First-principles data

crystal & case & theory & remark & result \\
\hline
amorphous GeSe2 & reaction Ge-Se + HCl → Ge-Cl + H-Se of one molecule with one Ge-Se bond, at one 2.36 Å bond picked as typical, with the attacked Ge bonded to 4 Se, and the leaving Se to 2 Ge at an angle of 102° to the bond & PBE0-D3(BJ) on r²SCAN+rVV10 geometries & barely checked against measurements; a learned potential made the glass; probably about 0.2 eV too low, to judge by coupled cluster on molecules & transition-state energy relative to the gas-phase molecule and pristine glass 1.13 eV; activation energy E$_{a}$ from the lowest-energy pre-reaction state at the bond 0.80 eV \\
amorphous-phase Si$_{2}$N$_{2}$O & reaction Si-N + HCl → Si-Cl + H-N of one molecule with one Si-N bond, at one 1.76 Å bond picked as typical, with the attacked Si bonded to 1 O and 3 N, and the leaving N to 3 Si at angles of 134° and 139° to the bond & r²SCAN on r²SCAN+rVV10 geometries & barely checked against measurements; a learned potential made the glass; probably about 0.2 eV too low, to judge by coupled cluster on molecules & transition-state energy relative to the gas-phase molecule and pristine glass 3.28 eV; activation energy E$_{a}$ from the lowest-energy pre-reaction state at the bond 0.60 eV \\
amorphous SiBCN with 8% H (modelled as Si28B24N54C8H10) & reaction Si-N + HBr → Si-Br + H-N of one molecule with one Si-N bond, at one 1.67 Å bond picked as typical, with the attacked Si bonded to 3 N and 1 C, and the leaving N to 3 Si at angles of 124° and 140° to the bond & r²SCAN on r²SCAN+rVV10 geometries & barely checked against measurements; the glass is a bond-switching model; other bonds change too; this glass's gap and easiest reactions may be those of defects; probably about 0.2 eV too low, to judge by coupled cluster on molecules; the attacked bond doesn't fully break & transition-state energy relative to the gas-phase molecule and pristine glass 7.22 eV; activation energy E$_{a}$ from the lowest-energy pre-reaction state at the bond 0.17 eV \\
amorphous-phase InGaZnO$_{4}$ & reaction In-O + H2 → In-H + H-O of one molecule with one In-O bond, at one 2.19 Å bond picked as typical, with the attacked In bonded to 6 O, and the leaving O to 4 In at angles of 108°, 112° and 139° to the bond & r²SCAN on r²SCAN+rVV10 geometries & barely checked against measurements; a learned potential made the glass; other bonds change too; probably about 0.2 eV too low, to judge by coupled cluster on molecules; the search is unsure in glasses with a metal; reducing the cations instead may be far more favourable & transition-state energy relative to the gas-phase molecule and pristine glass 1.76 eV; activation energy E$_{a}$ from the lowest-energy pre-reaction state at the bond 0.96 eV \\
fluorine-terminated silicon (110) with one Si-F bond per top-layer atom & etch step (*Si)(*SiF)2SiF + Cl(g) → (*Si)(*SiF)SiClF + *SiF• (Cl• breaking the Si-Si chain bond), 1.25 nm² cell & RPBE//r²SCAN+rVV10 & r2SCAN+rVV10 missed its lab check on barriers; a barrierless path may exist; a lower path may exist; any barrier to the etchant's arrival is left out; other bonds change too; semilocal DFT tends to lower or remove radicals' barriers; the saddle covers only a later part of the step; the saddle may be that of another motion; without the halogen atom's spin-orbit coupling & TS energy relative to isolated reactants 0.62 eV \\
amorphous-phase Y$_{2}$Si$_{2}$O$_{7}$ & reaction Y-O + NH3 → Y-NH2 + H-O of one molecule with one Y-O bond, at one 2.3 Å bond picked as typical, with the attacked Y bonded to 7 O, and the leaving O to 1 Si and 3 Y at angles of 98°, 105° and 129° to the bond & r²SCAN+rVV10 & barely checked against measurements; a learned potential made the glass; other bonds change too; probably about 0.2 eV too low, to judge by coupled cluster on molecules; the search is unsure in glasses with a metal; the attacked bond doesn't fully break & transition-state energy relative to the gas-phase molecule and pristine glass 2.34 eV; activation energy E$_{a}$ from the lowest-energy pre-reaction state at the bond 2.49 eV \\
hydrogenated amorphous silicon carbonitride (SiCN:H) with 21% H (modelled as Si46N32C26H28) & reaction Si-C + H2 → Si-H + H-C of one molecule with one Si-C bond, lowest found in a search over such bonds & r²SCAN on r²SCAN+rVV10 geometries & barely checked against measurements; the glass is a bond-switching model; this glass's gap and easiest reactions may be those of defects; probably about 0.2 eV too low, to judge by coupled cluster on molecules & transition-state energy relative to the gas-phase molecule and pristine glass 1.47 eV \\
non-crystalline SiOCN with 11 atom % H (represented by Si$_{40}$O$_{40}$N$_{18}$C$_{10}$H$_{14}$) & reaction Si-O + CH3OH → Si-OCH3 + H-O of one molecule with one Si-O bond, at one 1.6 Å bond picked as typical, with the attacked Si bonded to 3 O and 1 C, and the leaving O to 2 Si at an angle of 120° to the bond & rev-vdW-DF2 on r²SCAN+rVV10 geometries & barely checked against measurements; the glass is a bond-switching model; probably about 0.2 eV too low, to judge by coupled cluster on molecules; the attacked bond doesn't fully break; a higher saddle may lie on the way & transition-state energy relative to the gas-phase molecule and pristine glass 2.10 eV; activation energy E$_{a}$ from the lowest-energy pre-reaction state at the bond 2.90 eV \\
densified amorphous SiO2 & reaction Si-O + HCl → Si-Cl + H-O of one molecule with one Si-O bond, lowest found in a search over such bonds & r²SCAN on r²SCAN+rVV10 geometries & barely checked against measurements; the glass is a bond-switching model; probably about 0.2 eV too low, to judge by coupled cluster on molecules; a higher saddle may lie on the way & transition-state energy relative to the gas-phase molecule and pristine glass 0.94 eV \\
amorphous-phase Hf$_{2}$Si$_{2}$O$_{5}$N$_{2}$ & reaction Si-O + HBr → Si-Br + H-O of one molecule with one Si-O bond, at one 1.67 Å bond picked as typical, with the attacked Si bonded to 2 O and 2 N, and the leaving O to 2 Si at an angle of 129° to the bond & rev-vdW-DF2 on r²SCAN+rVV10 geometries & barely checked against measurements; a learned potential made the glass; other bonds change too; probably about 0.2 eV too low, to judge by coupled cluster on molecules; the search is unsure in glasses with a metal; the highest of 2 saddles & transition-state energy relative to the gas-phase molecule and pristine glass 2.12 eV \\
amorphous-phase As$_{2}$Se$_{3}$ & reaction As-As + HCl → As-Cl + H-As of one molecule with one As-As bond, lowest found in a search over such bonds & PBE0-D3(BJ) on r²SCAN+rVV10 geometries & barely checked against measurements; a learned potential made the glass; probably about 0.2 eV too low, to judge by coupled cluster on molecules; a higher saddle may lie on the way & transition-state energy relative to the gas-phase molecule and pristine glass 0.56 eV \\
amorphous-phase Na$_{2}$Si$_{2}$O$_{5}$ & reaction Na-O + H2 → Na-H + H-O of one molecule with one Na-O bond, mean over 2 typical bonds & r²SCAN+rVV10 & barely checked against measurements; a learned potential made the glass; probably about 0.2 eV too low, to judge by coupled cluster on molecules; the search is unsure in glasses with a metal; many such bonds gave no path; at some sites the attacked bond doesn't fully break; at some sites it includes a lasting rearrangement of the glass & transition-state energy relative to the gas-phase molecule and pristine glass 1.68 eV \\
B/P co-doped amorphous silica (3 B and 2 P per 14 Si, Si$_{28}$B$_{6}$P$_{4}$O$_{75}$ supercell) & reaction Si-O + HCl → Si-Cl + H-O of one molecule with one Si-O bond, at one 1.61 Å bond picked for a low transition state, with the attacked Si bonded to 4 O, and the leaving O to 2 Si at an angle of 140° to the bond & PBE0-D3(BJ) on r²SCAN+rVV10 geometries & barely checked against measurements; the glass is a bond-switching model; probably about 0.2 eV too low, to judge by coupled cluster on molecules; the highest of 2 saddles; the attacked bond doesn't fully break & transition-state energy relative to the gas-phase molecule and pristine glass 1.06 eV; activation energy E$_{a}$ from the lowest-energy pre-reaction state at the bond 0.98 eV \\
amorphous TiSi2O6 & reaction Si-O + NH3 → Si-NH2 + H-O of one molecule with one Si-O bond, mean over 3 typical bonds & rev-vdW-DF2 on r²SCAN+rVV10 geometries & barely checked against measurements; a learned potential made the glass; probably about 0.2 eV too low, to judge by coupled cluster on molecules; the search is unsure in glasses with a metal; at some sites the attacked bond doesn't fully break; at some sites it includes a lasting rearrangement of the glass & transition-state energy relative to the gas-phase molecule and pristine glass 1.72 eV \\
non-crystalline SiC hydrogenated to 42 at.% H (cell formula Si$_{40}$C$_{44}$H$_{60}$) & reaction Si-Si + CH3OH → Si-OCH3 + H-Si of one molecule with one Si-Si bond, at one 2.47 Å bond picked as typical, with the attacked Si bonded to 3 C and 1 Si, and the leaving Si to 3 C and 1 Si at angles of 101°, 110° and 119° to the bond & r²SCAN on r²SCAN+rVV10 geometries & barely checked against measurements; the glass is a bond-switching model; probably about 0.2 eV too low, to judge by coupled cluster on molecules & transition-state energy relative to the gas-phase molecule and pristine glass 3.20 eV; activation energy E$_{a}$ from the lowest-energy pre-reaction state at the bond 0.79 eV \\
a-Si$_{3}$N$_{4}$ with 4.3 NH$_{2}$/nm² and 4.3 NH/nm² & etch step (*N)SiF3 + HCl(g) → *NH + SiClF3(g) (HCl breaking the last Si-N back bond; once the site has reacted with 2 HF), at the Si that starts bonded to F at 1.57, F at 1.58, F at 1.59 and N at 1.68 Å, whose 1.68 Å bond breaks, 1.16 nm² cell & rev-vdW-DF2//r²SCAN+rVV10 & r2SCAN+rVV10 missed its lab check on barriers; a higher saddle may lie on the way; its edge-sharing tetrahedra may be unusually reactive; one patch of a glass that a learned potential made; one site of one small amorphous model; the reference surface relaxed to a lower form; the surface is metastable, as it has a lower form & TS energy relative to isolated reactants 2.07 eV; ΔE‡_rev (adsorbed products → TS) 2.16 eV \\
amorphous Si$_{44}$O$_{66}$ cell representing SiOₓ at x = 1.5 & reaction Si-Si + HCl → Si-Cl + H-Si of one molecule with one Si-Si bond, at one 2.38 Å bond picked for a low transition state, with the attacked Si bonded to 3 O and 1 Si, and the leaving Si to 2 O and 2 Si at angles of 108°, 108° and 115° to the bond & r²SCAN+rVV10 & barely checked against measurements; the glass is a bond-switching model; other bonds change too; probably about 0.2 eV too low, to judge by coupled cluster on molecules; the highest of 2 saddles & transition-state energy relative to the gas-phase molecule and pristine glass 0.74 eV; activation energy E$_{a}$ from the lowest-energy pre-reaction state at the bond 1.16 eV \\
amorphous-phase GeSe & reaction Ge-Se + H2O → Ge-OH + H-Se of one molecule with one Ge-Se bond, at one 2.4 Å bond picked for a low product, with the attacked Ge bonded to 4 Se, and the leaving Se to 2 Ge at an angle of 94° to the bond & PBE0-D3(BJ) on r²SCAN+rVV10 geometries & barely checked against measurements; a learned potential made the glass; probably about 0.2 eV too low, to judge by coupled cluster on molecules; a higher saddle may lie on the way & transition-state energy relative to the gas-phase molecule and pristine glass 0.89 eV; activation energy E$_{a}$ from the lowest-energy pre-reaction state at the bond 0.98 eV \\
hydroxylated monoclinic HfO$_{2}$(-111) with 2.3×10¹⁴ cm⁻² terminal and 2.3×10¹⁴ cm⁻² bridging OH groups & reaction O-H* + Mn(EtCp)2 → O-Mn(EtCp)* + EtCpH (first ligand exchange), 1.31 nm² cell & RPBE//r²SCAN+rVV10 & r2SCAN+rVV10 missed its lab check on barriers; a lower path may exist; crowded by its periodic images; the gas's spin state is unsure & E$_{TS}$ relative to separated reactants 1.61 eV \\
amorphous GeS2 & reaction Ge-S + H2 → Ge-H + H-S of one molecule with one Ge-S bond, at one 2.25 Å bond picked for a low transition state, with the attacked Ge bonded to 4 S, and the leaving S to 2 Ge at an angle of 104° to the bond & PBE0-D3(BJ) on r²SCAN+rVV10 geometries & barely checked against measurements; a learned potential made the glass; other bonds change too; probably about 0.2 eV too low, to judge by coupled cluster on molecules; the highest of 2 saddles; includes a lasting rearrangement of the glass; a higher saddle may lie on the way & transition-state energy relative to the gas-phase molecule and pristine glass 0.57 eV \\
amorphous-phase HfSiO$_{4}$ & reaction Hf-O + CH3OH → Hf-OCH3 + H-O of one molecule with one Hf-O bond, at one 1.87 Å bond picked for a low product, with the attacked Hf bonded to 6 O, and the leaving O to 2 Hf at an angle of 149° to the bond & PBE0-D3(BJ) on r²SCAN+rVV10 geometries & barely checked against measurements; a learned potential made the glass; other bonds change too; probably about 0.2 eV too low, to judge by coupled cluster on molecules; the search is unsure in glasses with a metal; the attacked bond doesn't fully break & transition-state energy relative to the gas-phase molecule and pristine glass 0.03 eV; activation energy E$_{a}$ from the lowest-energy pre-reaction state at the bond 0.38 eV \\
chlorine-terminated Ge(001)-2×1 surface & reaction P(SiH3)3(g) + Cl* → P(SiH3)2* + SiH3Cl(g) (exchange with a surface group; the two bonds swap partners) at a surface Ge atom, 2.56 nm² cell & r²SCAN+rVV10 & not checked against measurements & E$_{TS}$ relative to separated reactants 0.28 eV; ΔE‡_rev (adsorbed products) 0.68 eV \\
amorphous-phase HfAl$_{2}$O$_{5}$ & reaction Al-O + H2 → Al-H + H-O of one molecule with one Al-O bond, at one 1.66 Å bond picked for a low transition state, with the attacked Al bonded to 4 O, and the leaving O to 2 Al at an angle of 139° to the bond & rev-vdW-DF2 on r²SCAN+rVV10 geometries & barely checked against measurements; a learned potential made the glass; other bonds change too; probably about 0.2 eV too low, to judge by coupled cluster on molecules; the search is unsure in glasses with a metal; the attacked bond doesn't fully break & transition-state energy relative to the gas-phase molecule and pristine glass 1.40 eV; activation energy E$_{a}$ from the lowest-energy pre-reaction state at the bond 0.81 eV \\
hydroxylated m-ZrO$_{2}$ ((-111)) with surface densities of 2.3 terminal OH, 2.3 bridging OH and 2.3 H$_{2}$O per nm² & reaction O-H* + MgCp2 → O-Mg(C5H5)* + CpH (first ligand exchange), 1.33 nm² cell & ωB97M-V//r²SCAN+rVV10 & r2SCAN+rVV10 missed its lab check on barriers; a higher saddle may lie on the way & E$_{TS}$ relative to separated reactants -0.83 eV; ΔE‡_rev (adsorbed products) 1.02 eV \\
amorphous-phase Zr$_{2}$Al$_{2}$O$_{7}$ & reaction Zr-O + H2 → Zr-H + H-O of one molecule with one Zr-O bond, at one 2.21 Å bond picked as typical, with the attacked Zr bonded to 7 O, and the leaving O to 2 Al and 1 Zr at angles of 97° and 139° to the bond & r²SCAN+rVV10 & barely checked against measurements; a learned potential made the glass; probably about 0.2 eV too low, to judge by coupled cluster on molecules; the search is unsure in glasses with a metal; the attacked bond doesn't fully break; a higher saddle may lie on the way & transition-state energy relative to the gas-phase molecule and pristine glass 2.42 eV \\
amorphous SiO2 with one OH group to six Si (modelled as Si36O75H6) & reaction Si-O + H2S → Si-SH + H-O of one molecule with one Si-O bond, at one 1.61 Å bond picked as typical, with the attacked Si bonded to 4 O, and the leaving O to 2 Si at an angle of 150° to the bond & PBE0-D3(BJ) on r²SCAN+rVV10 geometries & barely checked against measurements; the glass is a bond-switching model; probably about 0.2 eV too low, to judge by coupled cluster on molecules & transition-state energy relative to the gas-phase molecule and pristine glass 2.13 eV; activation energy E$_{a}$ from the lowest-energy pre-reaction state at the bond 2.61 eV \\
amorphous-phase CaMgSi$_{2}$O$_{6}$ & reaction Ca-O + H2 → Ca-H + H-O of one molecule with one Ca-O bond, at one 2.24 Å bond picked for a low transition state, with the attacked Ca bonded to 5 O, and the leaving O to 1 Si, 1 Mg and 1 Ca at angles of 99° and 107° to the bond & r²SCAN+rVV10 & barely checked against measurements; a learned potential made the glass; other bonds change too; probably about 0.2 eV too low, to judge by coupled cluster on molecules; the search is unsure in glasses with a metal; the attacked bond doesn't fully break & transition-state energy relative to the gas-phase molecule and pristine glass 1.13 eV; activation energy E$_{a}$ from the lowest-energy pre-reaction state at the bond 1.13 eV \\
amorphous-phase Ta$_{3}$N$_{5}$ & reaction Ta-N + NH3 → Ta-NH2 + H-N of one molecule with one Ta-N bond, mean over 2 typical bonds & PBE0-D3(BJ) on r²SCAN+rVV10 geometries & barely checked against measurements; a learned potential made the glass; probably about 0.2 eV too low, to judge by coupled cluster on molecules; the search is unsure in glasses with a metal; the molecule may have easier ways to react; at some sites the attacked bond doesn't fully break & transition-state energy relative to the gas-phase molecule and pristine glass 2.39 eV \\
amorphous-phase La$_{2}$Hf$_{2}$O$_{7}$ & reaction La-O + NH3 → La-NH2 + H-O of one molecule with one La-O bond, at one 2.57 Å bond picked as typical, with the attacked La bonded to 6 O, and the leaving O to 4 La at angles of 97°, 98° and 146° to the bond & rev-vdW-DF2 on r²SCAN+rVV10 geometries & barely checked against measurements; a learned potential made the glass; other bonds change too; probably about 0.2 eV too low, to judge by coupled cluster on molecules; the search is unsure in glasses with a metal; the attacked bond doesn't fully break; a higher saddle may lie on the way & transition-state energy relative to the gas-phase molecule and pristine glass 1.93 eV \\
sp²-bonded amorphous BN & reaction B-N + H2S → B-SH + H-N of one molecule with one B-N bond, at one 1.42 Å bond picked as typical, with the attacked B bonded to 3 N, and the leaving N to 3 B at angles of 102° and 115° to the bond & r²SCAN+rVV10 & barely checked against measurements; the glass is a bond-switching model; probably about 0.2 eV too low, to judge by coupled cluster on molecules; the attacked bond doesn't fully break & transition-state energy relative to the gas-phase molecule and pristine glass 1.82 eV; activation energy E$_{a}$ from the lowest-energy pre-reaction state at the bond 1.79 eV \\
amorphous ZnSnO3 & reaction Zn-O + NH3 → Zn-NH2 + H-O of one molecule with one Zn-O bond, at one 2.01 Å bond picked for a low transition state, with the attacked Zn bonded to 4 O, and the leaving O to 2 Sn and 1 Zn at angles of 98° and 132° to the bond & r²SCAN on r²SCAN+rVV10 geometries & barely checked against measurements; a learned potential made the glass; other bonds change too; probably about 0.2 eV too low, to judge by coupled cluster on molecules; the search is unsure in glasses with a metal; the energy may include a settling of the glass; a higher saddle may lie on the way & transition-state energy relative to the gas-phase molecule and pristine glass 0.99 eV \\
amorphous Ta2O5 & reaction Ta-O + CH3OH → Ta-OCH3 + H-O of one molecule with one Ta-O bond, at one 1.97 Å bond picked for a low transition state and for a low product, with the attacked Ta bonded to 6 O, and the leaving O to 2 Ta at an angle of 171° to the bond & r²SCAN on r²SCAN+rVV10 geometries & barely checked against measurements; a learned potential made the glass; other bonds change too; probably about 0.2 eV too low, to judge by coupled cluster on molecules; the search is unsure in glasses with a metal; the attacked bond doesn't fully break & transition-state energy relative to the gas-phase molecule and pristine glass 0.60 eV; activation energy E$_{a}$ from the lowest-energy pre-reaction state at the bond 0.44 eV \\